Within PET-OMat-S (machine-learned potential), NiBi2O6 [P42/mnm] is found to have a lowest optical-branch frequency at the BZ center (negative for an imaginary mode) of -81.97 cm^-1.
the NbVRu2 (110) surface [P4/mmm] (film 4.1 angstroms in thickness) was studied in r²SCAN, where its near-Fermi-level density of states (DOS, window half-width ≈ 0.2 eV) equals 1.363 states/eV per atom.
The (110) surface of Ti2GeSi3 [Pmm2] (6.7 Å film) was studied in optPBE-vdW (remark: doubtful: it includes the strain energy of another functional's geometry), where its surface energy σ equals 1.4 J/m2.
The (010) surface of Pd2Au3Sn2 [C2/m] (7.0 Å film) was studied in GGA-PBEsol, where its work function equals 4.6 eV.
ordered Zr0.75Ti0.25O2 [Fmm2] was studied in HSE06, where its calculated widest band gap in the vicinity of the Fermi level equals 5.070 eV and its calculated HOMO-LUMO energy gap ΔEHL equals 5.070 eV.
Within HSE06, the BaSr8Ca4 (100) surface [I4/m] (film 22.1 angstroms in thickness) is found to have a near-Fermi-level density of states (DOS, window half-width ≈ 0.2 eV) of 1.093 states/eV per atom.
Co incorporated on the Ni sublattice (site 2 of 2) in Ni6ZnSn [P-6m2] (substituted fraction x = 1/18) was studied in r²SCAN (remark: doubtful), where its total magnetic moment per cell equals 6.139 μB.
A neutral In antisite on the P site (site 1 of 7) in ordered In0.375Ga0.625P0.875As0.125 [Pmm2] (supercell size: 32 atoms, reference: pure elements) was studied in GGA-PBEsol (remark: doubtful), where its formation energy E_f equals 2.6 eV.
Within optB86b-vdW, the (110) surface of Rh5InAl4 [P4/mmm] (8.4 Å film) is found to have a near-Fermi-level density of states (DOS, window half-width ≈ 0.2 eV) of 0.461 states/eV per atom.
A neutral Ga antisite on the Ni site in TiNi2Ga [P4/mmm] (supercell size: 32 atoms, reference: pure elements) was studied in HSE06 (remark: doubtful: it includes the strain energy of another functional's geometry), where its formation energy E_f equals 0.6 eV.
Within r²SCAN, the MgCu2In2S5 (010) surface [Cm] (film 3.9 angstroms in thickness) is found to have a conduction band minimum below the vacuum level of 3.9 eV.
Within PET-MAD-S 1.6 (machine-learned potential), the RbSrCl2Br (101) surface [P4/mbm] (film 7.0 angstroms in thickness) (remark: doubtful: the cells may differ in a second way, such as a distortion that only some of them made, so their differences needn't come from the stated change) is found to have a surface energy σ of 0.2 J/m2.
Ag incorporated on the Mo sublattice (site 2 of 2) in molybdenum mononitride (MoN) [P63/mmc] (substituted fraction x = 1/16) was studied in LDA, where its near-Fermi-level density of states (DOS, window half-width ≈ 0.4 eV) equals 0.428 states/eV per atom.
Within HSE06, Sc2InN3 [C2/c] is found to have a calculated min. direct gap of 2.625 eV.
Within r²SCAN, BaSrZnSeO6 [F-43m] (remark: doubtful: the cell and its end members may not have kept one structure) is found to have an enthalpy of mixing ΔH_mix from the Fm-3m end members Ba2ZnSeO6 and Sr2ZnSeO6 of 10.10 meV per atom.
CuAg3Hg2Sn2S4Se4 [P1] was studied in LDA (remark: doubtful: it includes the strain energy of another functional's geometry), where its enthalpy of mixing ΔH_mix from the P1 end members Cu2HgSnS2Se2 and Ag2HgSnS2Se2 equals 2.796 meV per atom.